Q: What does HSE06 give for C on B's site next to C on B's site in BN [F-43m] (charge -1, spin 1/2, about C1 symmetry, nucleus: B with 4 N at 1.47 to 1.58 Å, 2.86 Å from the atom with the most spin) (remark: this charge is never the stable one)?
A: The nuclear quadrupole coupling constant of ¹¹B is -0.89 MHz, the asymmetry parameter η is 0.25, the Voronoi spin population of the atom is 0.007 electrons, the s-orbital spin population in the atom's PAW sphere is -0.002 electrons and the p contribution to the site's PAW-sphere spin magnetisation is -0.002 electrons.